{"formula": "MnNiAlSn", "sg": "F-43m", "xc": "DFT-r2SCAN", "density of states within about 0.2 eV of the Fermi level [states/eV per atom]": 0.431, "mean Fermi velocity [10⁵ m/s]": 4.868, "spin polarisation near the Fermi level [%]": 11.58, "largest spin moment on one atom [μB]": 3.754}